Simulation summary

[HSE06] NaCl-type lanthanum bismuthide: calculated E_gap = 0.00 eV; vs expt.: band gap 0 eV (NaCl type, a metal, no gap)
[r²SCAN] Ta4V3 (space group P6/mmm): bulk modulus K = 203 GPa
[PBEsol+U] Cu2FeSiS4 (space group Pmn21), spins 90° spiral (remark: doubtful): energy referenced to the calculation started from parallel spins = -11.01 meV per Fe atom
[r²SCAN] B6NP5 (space group Pmm2), (001)-plane biaxial strain: -3%: calculated minimum direct energy gap = 1.270 eV
[GGA-PBEsol] Y4SbTe3 (space group Cmmm): mean density of states in a window of roughly ±0.2 eV centred on E_F = 0.467 states/eV per atom
[PET-OMat-S (machine-learned potential)] TaCoSi (space group P-42m): Voigt–Reuss–Hill shear modulus = 80.44 GPa, modulus of elasticity (Hill average) = 210.1 GPa, highest phonon frequency at q = 0 for the cell used in the calculation = 363.4 1/cm, relative energy vs. F-43m ordering = 304.2 meV per atom, Poisson's ratio (Voigt–Reuss–Hill average) = 0.306, aggregate compressional wave velocity V_P = 5.436 km/s
[GGA-PBEsol] α-strontium metasilicate (space group C2/c), (010)-plane biaxial strain: -1.5%: average electron effective mass = 0.46 mₑ
[GGA-PBEsol] CsAcS2 (space group P63/mmc) (remark: doubtful): hole eff. mass (directional harmonic avg.) = 1.231 mₑ
[r²SCAN] BaIrGeO6 (space group P312), +2% biaxial strain in (0001), no Poisson relaxation (remark: doubtful: the average over energy may be far from the value at the Fermi level itself, and can even change the other way): mean density of states in a window of roughly ±0.2 eV centred on E_F = 0.185 states/eV per atom
[HSE06] Ag7Zr6F31 (space group R-3), +1% uniaxial deformation along [11-20], cell otherwise fixed: average electron effective mass = 0.72 mₑ
[SevenNet-0 (machine-learned potential)] Li2YbYF8 (space group I-4): bulk modulus K = 78 GPa
[rMS-RPBEl] ZrNi2Si2 (space group I4/mmm), +2% biaxial strain in (100), no Poisson relaxation: mean density of states in a window of roughly ±0.2 eV centred on E_F = 0.591 states/eV per atom
[r²SCAN] V2FeNi3 (space group P4/mmm) (remark: doubtful: it includes the strain energy of another functional's geometry): ΔH_f = -0.14 eV per atom
[MACE-MPA-0 (machine-learned potential)] Zr4Ti2NbBi (space group Amm2): average volume per atom = 21.2 A^3/atom
[GGA-PBEsol] wurtzite boron phosphide (space group P6_3mc): hole eff. mass (directional harmonic avg.) = 0.361 mₑ
[r²SCAN] CrSnS2 (space group R-3m), up-up-down spin configuration: magnetic moment per atom = 0.24 μB/atom